Within DFT-PBEsol, cubic cesium silver antimony chloride (under biaxial strain of +2.4% in the (111) plane) is found to have an electron band mass of 0.35 m_e.
Within DFT-PBEsol, disodium oxide (Na$_{2}$O) (Fm-3m, no. 225) (uniaxial strain ε = -2% along [001]) is found to have an electron band mass of 0.32 m_e.
SrAlGeH (P3m1, no. 156) was studied in DFT-PBEsol, where its electron band mass equals 0.22 m_e.
NaNO2 (Imm2) was studied in DFT-r2SCAN, where its electron band mass equals 2.63 m_e.
Al$_{2}$GaP$_{2}$As (I-4m2, no. 119) was studied in DFT-PBEsol (remark: doubtful), where its electron band mass equals 0.33 m_e.
Within PBE+D3(BJ), gallium(III) phosphide (GaP) (under biaxial strain of -2.25% in the (001) plane) is found to have an electron band mass of 0.32 m_e. When GaP (F-43m) is measured, the electron mass is 0.25 m_e (n-type, cyclotron mass, B along [100], pulsed-field cyclotron resonance).
Zr$_{2}$N$_{2}$S (P-3m1, no. 164) (under biaxial strain of +1% in the (0001) plane) was studied in DFT-PBE, where its electron band mass equals 0.44 m_e.
Within DFT-r2SCAN, SnZnS$_{2}$ (P-4m2, no. 115) (remark: doubtful: the gap is so narrow that the bands may be inverted) is found to have an electron band mass of 0.35 m_e.
KTcS$_{4}$ (I4$_{1}$/a, no. 88) was studied in DFT-PBEsol, where its electron band mass equals 0.69 m_e.
Within DFT (LDA), ordered Sc$_{0.5}$Ga$_{0.5}$N (R-3m, no. 166) (pressurized to 8 GPa) is found to have an electron band mass of 0.48 m_e.
YScIn$_{2}$N$_{4}$ (I-4m2, no. 119) was studied in DFT-PBEsol, where its electron band mass equals 0.19 m_e.
Within DFT-PBE, hexagonal lanthanum oxysulfide (P-3m1, no. 164) (under biaxial strain of +1.5% in the (0001) plane) is found to have an electron band mass of 1.04 m_e.
β-SrCN2 (R-3m) was studied in DFT (LDA), where its electron band mass equals 0.58 m_e.
ordered Sc$_{0.5}$In$_{0.5}$N (P4/mmm, no. 123) (1:1 superlattice) was studied in DFT (LDA) (remark: doubtful), where its electron band mass equals 0.31 m_e.
Within r2SCAN+rVV10, α-rhombohedral boron (under biaxial strain of -2% in the (0001) plane) (remark: doubtful) is found to have an electron band mass of 0.64 m_e. In the lab, unstrained B (β-rhombohedral, R-3m) shows an electron mass of 4.5 m_e.
Ge2STe (R3m) (+0.5% biaxial strain in the (0001) plane) was studied in GLLB-SC, where its electron band mass equals 0.32 m_e.